First-principles data

Crystal; Symmetry; Case; Theory; Remark; Result; observed
HfPd3; -; (0001) thin film, roughly 12 Å in thickness, outermost Pd sites occupied by Ni; DFT (r2SCAN); doubtful: the average over energy may be far from the value at the Fermi level itself, and can even change the other way; N(E) within ~0.2 eV of EF 0.465 states/eV per atom; -
MgZr3N4; I4/mmm, tetragonal; -; DFT-PBEsol; -; formation energy per atom -1.74 eV per atom; -
MgZrPd2; P4/mmm, tetragonal; (110) surface, t_film = 4.5 Å; DFT-PBEsol; -; work function φ 3.74 eV; -
low-cristobalite AlPO4; C2221; -; DFT (r2SCAN); -; "length of lattice vector a 7.101 angstrom; b-axis lattice constant 7.112 angstrom; c 6.998 angstrom; ρ_calc 2.292 g/cm3"; a = 5.01 Å (C30 type, on the paper's own axes), density = 2.28 g/cm³ (orthorhombic (pseudotetragonal), calculated from X-ray cell)
CdO; P63/mmc, hexagonal; (0001) surface, t_film = 4.7 Å; TASK; -; ionisation energy 5.02 eV; -
Ti2Fe3Pt4; C2/m, monoclinic; (001) surface, t_film = 23.0 Å; BEEF-vdW; doubtful: it includes the strain energy of another functional's geometry; γ_surf 2.17 J m⁻²; -
Ta6VFe; I4/mmm; -; hybrid DFT (HSE06); -; calculated E_gap 0.00 eV; -
InAlN2; Pmn21, orthorhombic; neutral point defect In_Al (site 2 of 2), 32-atom cell, chemical potentials of the pure elements; SG4; -; defect formation enthalpy ΔHf 2.88 eV; -